Computed values

crystal & system & theory & remark & core-level Mo 3d5/2 binding energy (from the Fermi level, calibrated to one measured line) [eV] & core-level Mo 3d5/2 binding-energy shift (relative to the substrate's own line) [eV] \\
\hline
0.5 ML O(3-fold hollow)/Mo(110)-(2×1) & surface Mo atom (bonded to O and 10 Mo, and to 2 O of the adsorbate; 1.1 Å below the adsorbate-free surface's top heavy atom; Mo-O 2.23 Å, Mo-Mo 2.60 to 3.22 Å, Mo-adsorbate O 2.13 to 2.23 Å) beside reacted hexafluoroacetylacetone (enol) (split into C5HF6O2 (on Mo) and H (on O)), coverage 0.89 per nm² & RPBE ΔSCF on r2SCAN+rVV10 geometries & its lab check passed, but had no case like this; other products may be lower & 228.25 & 0.35 \\